gaseous Rh(CO)⁻, singlet, anion of: carbonylrhodium; r2SCAN-D4//ωB97X-D3(BJ); E$_{el}$(S = 1) − E$_{el}$(S = 0) 0.70 eV
NiAs-type ScTe in P63/mmc, r2SCAN structure; DFT-PBEsol (remark: without dispersion, so weakly bound layers or chains may lie too far apart); Fermi velocity averaged over the Fermi surface 3.59 ×10⁵ m/s